Simulation summary

1. Al at the Σ5 (310)[001] symmetric tilt grain boundary in fcc Cu, substitutional solute on the Cu site, 4.95 atoms nm⁻²: r2SCAN d_min(Al-Cu) 2.58 Å, Bader charge of the Al solute 1.44 e, increase in normal expansion over the pure, solute-free grain boundary 0.16 Å